HISS predicts that an As dangling bond (backed by one As, one Ga and one In) with O in place of the As near the interface of Al2O3 on As-terminated In0.5Ga0.5As(001) (0.9 Å into the In0.5Ga0.5As from interface 1, the upper As-terminated (001) face of In0.5Ga0.5As against Al2O3) (remark: one site in one model; shallow levels aren't counted; includes a wider rearrangement of the stack) has a stable charge with the Fermi level at the VBM of In0.5Ga0.5As of 1 e and a stable charge with the Fermi level at the CBM of In0.5Ga0.5As of -2 e.